First-principles data

crystal	symmetry	system	method	remark	result
initially bare monoclinic HfO2(-111), after adsorbing 1.5 HCl per nm²	-	removal of one surface atom as H2O(g), 1.31 nm² cell	HSE06//r²SCAN+rVV10	not checked against measurements; an upper bound	lowest removal energy found among the sites, with any ligands supplied by the surface 2.44 eV
gas-phase ion-pair formation e⁻ + ReO(OMe) → Re(OMe)⁺ + O⁻ + e⁻	-	-	B2GP-PLYP-D3(BJ)//ωB97X-D3(BJ)	not checked against measurements	thermodynamic threshold (T = 0 K) 13.14 eV
clean ruthenium (0001) surface	-	HfCl4 adsorbed on a full inhibitor layer of pentanenitrile (bound by BuCN → C5H8N* + ½ H2; 2.5 per nm²), surface cell area 1.57 nm², p = 10 Pa	transition-state theory on rev-vdW-DF2//r²SCAN+rVV10	not checked against measurements; the inhibitors move aside, over an unknown barrier; with estimated vibrations	log10 of the equilibrium fractional coverage by the intact molecule at 250 °C, ignoring reactions 0.0
lone W adatom on a suspended 1H-MoS2 sheet, one layer thick, with a 21.8° tilt boundary of pentagons and heptagons with Mo-Mo bonds	-	at its most stable site	r²SCAN+rVV10	-	perpendicular distance from the mid-plane of the sheet 0.00 Å; Bader effective charge of W, positive for electron loss 1.16 e; closest W–S distance 2.47 Å; closest W–Mo distance 2.55 Å
diamond cubic Si	Fd-3m	interstitial Ir (Ir_{i}), charge 0, spin 1/2, about Cs symmetry, nucleus: Ir with 6 Si at 2.33 to 2.44 Å, part of the defect, 2.33 Å from the atom with the most spin	DD-PBE0 on HSE06 geometries	transition-metal guests' couplings missed their lab check; the orbital term is left out, and may be large; the isotropic part lacks core polarization	axial ¹⁹³Ir hyperfine coupling b (A∥ = a + 2b) -4.16 MHz
gas-phase dissociation MoO2Cl(OtBu)⁻ → MoO2Cl⁻ + OtBu	-	-	ωB97M-V//ωB97X-D3(BJ)	not checked against measurements; a ground state's spin is unsure	dissociation energy at 0 K 3.72 eV
bulk solid MgO	Fm-3m	etch reaction MgO(s) + 2 CH3OH(g) → Mg(OCH3)2(g) + H2O(g)	ωB97M-V//r²SCAN+rVV10	only r2SCAN+rVV10 has a lab check's verdict	overall reaction energy per atom removed 3.22 eV
V_O containing one H in amorphous In_2Ga_1Zn_2O_x	-	defect charge -1, H bridging two In at 1.84 and 2.23 Å, H to nearest O 2.63 Å	r2SCAN meta-GGA	a learned potential made the glass; this method's wavenumbers just missed their lab check	highest-frequency H vibrational mode (harmonic) 1354 cm^-1; QTAIM charge of H -0.45 e
gaseous B(tBu)Cl2	-	-	PBE0-D3(BJ)	-	dipole moment μ 1.48 D; E_HOMO -8.48 eV; calculated HOMO–LUMO gap 7.22 eV; zero-point vibrational energy (ZPVE) 336.7 kJ mol⁻¹; standard molar entropy S°_m(298 K) 391 J/(mol K); harmonic vibrational frequency of the most intense IR band 942 cm^-1
gas-phase reaction Rh(allyl)3 → Rh(allyl)2 + allyl	-	-	PBE0-D3(BJ)	-	shortest Rh-C separation between the reactant's central atom and its leaving ligand 2.159 Å; r_max(Rh–C), leaving ligand, reactant 2.214 Å; sum of Wiberg-Mayer bond orders to the leaving ligand 1.09; sum of Bader atomic charges over the leaving ligand in the reactant -0.16 e; De to unrelaxed fragments 319 kJ mol⁻¹
α-quartz GeO2	P3121	Ge vacancy (V_{Ge}), charge -1, spin 1/2, about C1 symmetry, nucleus: O with 2 Ge at 1.73 to 1.91 Å, part of the defect, 3.87 Å from the atom with the most spin	PBEsol on HSE06 geometries	this charge is never the stable one; another electronic state than HSE06's	¹⁷O isotropic hyperfine coupling constant 0.04 MHz; ¹⁷O dipolar hyperfine coupling T (A∥ = a_iso + 2T) -0.37 MHz; eQV_zz/h at the ¹⁷O nucleus -6.10 MHz; Voronoi atomic spin population ρ 0.002 electrons
BBr adsorbed on the Mo(321) surface	-	-	rev-vdW-DF2	this method missed its lab check; some starts fell apart, so it may be short-lived	energy of formation from BH3(g), HBr(g) and H2(g) -2.91 eV
the third transition state in the aqueous cleavage of the Si-Si bond of Si(OSiH3)2(SiH3)-SiH3 (a cluster model of silicon under its native oxide) by OH⁻	-	3 further explicit waters, etchant at 1 mol/L, associative path; at this point: H transfer	B3LYP-D4/C-PCM	-	Si–Si distance to the leaving group 4.080 Å; imaginary-mode frequency νi (magnitude) 678 cm^-1
N(CH3)2 on Ti5Si3(0001) with mixed Si/Ti termination	-	A = 1.44 nm²	rev-vdW-DF2	the surface itself rearranges; a forced packing, past saturation	electron work function at a surface coverage of 6.9 nm⁻² 3.17 eV; mean net charge per adsorbate from Bader analysis, coverage 6.9 per nm² -0.63 e
gas-phase reaction Sc(Me-amd)3 → Sc(Me-amd)2 + Me-amd	-	Me-amd: N,N'-dimethylacetamidinato	a collision-limit estimate on PBE0-D3(BJ)	not checked against measurements	upper-limit estimate of log10(k∞ / s⁻¹) at T = 200 °C -27.7; upper-limit estimate of log10(k∞ / s⁻¹) at T = 300 °C -19.2; upper-limit estimate of log10(k∞ / s⁻¹) at T = 400 °C -13.3
Ru1 Sc2 Si2	C2/m	r2SCAN-relaxed structure, b < c < a	PBEsol + Boltzmann transport with a constant relaxation time	the same calculation in r2SCAN missed its lab check on Hall coefficients for a constant mean free path; a component's sign depends on the scattering that is assumed; so anisotropic that a polycrystal's value can lie far from the mean	direction-averaged initial slope dρ_H/dB of the ordinary Hall resistivity at 295 K (negative if electron-like) 5.44 ×10⁻¹⁰ m³/C
wurtzite AlN	P63mc	B on N's site, charge -2	r²SCAN + T-matrix	not checked against measurements; the defect's scattering is probably a little low; a weak resonance can come from the cell's size; the change in the bonds probably reaches beyond the atoms calculated	ν_res for phonon scattering 3.1 THz
pyridine adsorbed on fluorinated β-Ga2O3(010), with 2.9 terminal F and 8.7 bridging F per nm²	-	coverage 0.73 × 10¹⁴ cm⁻², molecular state	r²SCAN+rVV10	the surface is metastable, as it has a lower form	d_min(N_ads-Ga_surf) 2.00 Å; largest change in d(C–N) from the free to the adsorbed molecule 0.011 Å
Ga1 In1 O4 Zn1	R3m	interstitial F (F_{i}), ordered structure, charge state -1, phonon-carrier scattering neglected, defect concentration 1×10²⁰ cm⁻³, directionally averaged	HSE06 (partly with r²SCAN force constants) + T-matrix and Boltzmann transport	the same calculation in r2SCAN missed its lab check on dopants that give free carriers; the defect's scattering is probably a little low; the real, disordered material conducts heat much less well; probably a little high, from the phonon mesh	reduction in lattice thermal conductivity at room temperature 16 %; excess thermal resistivity at room temperature 7.8 m K/kW
gas-phase dissociative electron attachment e⁻ + Ru(iPrCp)2 → Ru(iPrCp)⁻ + iPrCp	-	-	B2GP-PLYP-D3(BJ)//ωB97X-D3(BJ)	not checked against measurements; a ground state's spin is unsure	thermodynamic threshold (T = 0 K) 5.86 eV
surface reaction CH3CHCH2* → CH3CHCH* + H* on the Si-terminated MnP-type RhSi(011) surface (axes b < a < c)	-	-	rev-vdW-DF2	-	C-H separation at the saddle point for the dissociating bond 1.69 Å; magnitude of the imaginary vibrational wavenumber at the saddle point, slab kept rigid 795 cm^-1; transition-state net Bader charge of the adsorbate -1.22 e; ΔZPE‡ (forward) -0.16 eV
V_O defect in amorphous In-Ga-Zn oxide, In/Ga/Zn = 1/1/4	-	156-atom supercell, sample 2, EF at the CBM, referenced to ½O2	r2SCAN meta-GGA	a learned potential made the glass; not checked against measurements	site-minimum formation energy, charge 0 2.91 eV
bixbyite In2O3	-	Nb-on-In substitution (Nb_{In}), In site with C2 symmetry, charge state +2, free-carrier scattering neglected, defect concentration 1 × 10²⁰ cm⁻³	PBEsol (partly with r²SCAN force constants) + T-matrix and Boltzmann transport	the same calculation in r2SCAN missed its lab check on dopants that give free carriers; the defect's scattering is probably a little low	300 K lattice thermal conductivity with phonon MFPs boundary-limited to 20 nm 3.33 W m-1 K-1; 300 K lattice thermal conductivity with phonon MFPs boundary-limited to 100 nm 5.50 W m-1 K-1; 300 K lattice thermal conductivity with phonon MFPs boundary-limited to 1000 nm 9.28 W m-1 K-1
the gas-phase dissociative electron attachment e⁻ + SO(OH) → S(OH) + O⁻	-	-	r²SCAN-D4//ωB97X-D3(BJ)	not checked against measurements	thermodynamic threshold (T = 0 K) 3.66 eV